DFT results

[PBEsol] cubic SnS2 (Fd-3m): calculated band gap = 1.06 eV; vs expt.: SnS2 (P-3m1): band gap 2.22 eV (single crystal, n-type, grown by chlorine vapor transport)
[PBE0] orthorhombic In5Al2NAs6 (Imm2): calculated band gap = 1.00 eV
[AM05] TiZr2N3 (P-3m1): calculated band gap = 0.00 eV
[HSE06] hexagonal AlBNAs (P-6m2), at 3 GPa: calculated band gap = 0.00 eV